{"formula": "HfNbRuZn", "sg": "I4/mmm", "xc": "HSE06", "V/N [Å³/atom]": 16.6}
{"formula": "Cd3Zn3S2Se4", "sg": "P3m1", "case": "+0.8% uniaxial strain along [1-100]", "xc": "HSE06", "V/N [Å³/atom]": 24.9}